Calculated properties

[HISS+SOC] Ti3CN2 (P-3m1, no. 164): DOS within ~0.2 eV of EF = 0.301 states/eV per atom
[r2SCAN+D3(BJ)] Pt2Pd2Hg (Immm, no. 71): DOS within ~0.2 eV of EF = 1.061 states/eV per atom
[PBEsol] SrCa2Al (P4/mmm, no. 123): DOS within ~0.2 eV of EF = 0.961 states/eV per atom, ⟨vF⟩ = 3.639 10⁵ m/s, VRH shear modulus G = 15.09 GPa, VRH-averaged elastic modulus E = 36.89 GPa, c11 = 44.35 GPa, c12 = 7.38 GPa
[BEEF-vdW] TiTa2W3 (P2/m, no. 10): DOS within ~0.2 eV of EF = 1.002 states/eV per atom
[r²SCAN] Mn3Si (Fm-3m), -1.2% uniaxial strain along [001]: DOS within ~0.2 eV of EF = 0.442 states/eV per atom, ⟨vF⟩ = 2.879 10⁵ m/s, DOS spin polarization near EF = -90.08 %, maximum site-projected spin moment = 1.649 μ_B; vs observed: unstrained Mn3Si (Heusler type, Fm-3m): ordered moment = 0.2 μB (for Mn, Mn II site, approximate)
[optB86b-vdW] TiAl5 (C2/m, no. 12): DOS within ~0.2 eV of EF = 0.685 states/eV per atom
[HSE06] BaTiP2 (R-3m): DOS within ~0.2 eV of EF = 0.144 states/eV per atom, VRH shear modulus G = 42.92 GPa, VRH-averaged elastic modulus E = 108.3 GPa, c11 = 119.8 GPa, c12 = 39.08 GPa, c13 = 54.70 GPa
[r²SCAN] PtCd5 (P-62m, no. 189), on the lattice of PtAg5: DOS within ~0.2 eV of EF = 0.249 states/eV per atom, direction-averaged Drude plasma frequency = 7.755 eV, Drude ħω_p (ab-plane component) = 7.554 eV, unscreened plasma frequency along c = 8.143 eV, ρ × λ (directional average) = 10.38 10⁻¹⁶ Ω m², basal-plane ρλ = 10.78 10⁻¹⁶ Ω m²
[WC] MgZr2Au (P4mm): DOS within ~0.2 eV of EF = 0.639 states/eV per atom, ⟨vF⟩ = 3.784 10⁵ m/s
[r²SCAN] InGa2B2Bi5 (R3m, no. 160), on the lattice of InGa2B2Sb5: DOS within ~0.2 eV of EF = 0.153 states/eV per atom
[r²SCAN] PdCuAsO (P4/nmm, no. 129): DOS within ~0.2 eV of EF = 0.533 states/eV per atom
[r²SCAN] orthorhombic PtSi (Pnma, no. 62), +2% uniaxial strain along [001]: DOS within ~0.2 eV of EF = 0.242 states/eV per atom, E_strain = 3.999 meV per atom, longitudinal stress in uniaxial tension (+) or compression (−) = 4.015 GPa
[HISS] YCu4Ag (F-43m, no. 216), on the lattice of YPd4Ag: DOS within ~0.2 eV of EF = 0.512 states/eV per atom
[HSE06] HfNiTi2Si4 (Pm, no. 6): DOS within ~0.2 eV of EF = 0.400 states/eV per atom
[LDA] MnCuAl2 (P4/mmm, no. 123): DOS within ~0.2 eV of EF = 0.448 states/eV per atom, ⟨vF⟩ = 4.825 10⁵ m/s, DOS spin polarization near EF = -3.55 %, maximum site-projected spin moment = 2.371 μ_B
[r²SCAN] IrRh7 (Fm-3m, no. 225): DOS within ~0.2 eV of EF = 1.258 states/eV per atom